Simulation summary

| Formula | Space group | Theory | Result |
|---|---|---|---|
| RuAsSe | P21/c | r²SCAN + spin-orbit coupling | VB spin splitting 0.00 meV; valence-band spin-splitting strength αv 0.00 eV Å; conduction-band spin splitting 0.00 meV; conduction-band spin-splitting coefficient α 0.00 eV Å |
| NaAgSiF6 | P312 | r²SCAN + spin-orbit coupling | VB spin splitting 0.00 meV; conduction-band spin splitting 0.00 meV |
| NaGa2PaCl8 | P2/m | r²SCAN + spin-orbit coupling | VB spin splitting 0.00 meV; valence-band spin-splitting strength αv 0.00 eV Å; conduction-band spin splitting 0.00 meV; conduction-band spin-splitting coefficient α 0.00 eV Å |
| C14H18O3 | P1 | r²SCAN + spin-orbit coupling | VB spin splitting 2 meV; conduction-band spin splitting 0.00 meV |
| β-quartz GeO2 | P6222 | r²SCAN + spin-orbit coupling | VB spin splitting 0.00 meV; conduction-band spin splitting 0.00 meV |
| RbNbO3 | P-1 | r²SCAN + spin-orbit coupling | VB spin splitting 0.00 meV; valence-band spin-splitting strength αv 0.00 eV Å; conduction-band spin splitting 0.00 meV; conduction-band spin-splitting coefficient α 0.00 eV Å |
| Hf3N4 | Pnma | r²SCAN + spin-orbit coupling | VB spin splitting 0.00 meV; valence-band spin-splitting strength αv 0.00 eV Å; conduction-band spin splitting 0.00 meV; conduction-band spin-splitting coefficient α 0.00 eV Å |
| CsTlSnS3 | P-1 | r²SCAN + spin-orbit coupling | VB spin splitting 0.00 meV; valence-band spin-splitting strength αv 0.00 eV Å; conduction-band spin splitting 0.00 meV; conduction-band spin-splitting coefficient α 0.00 eV Å |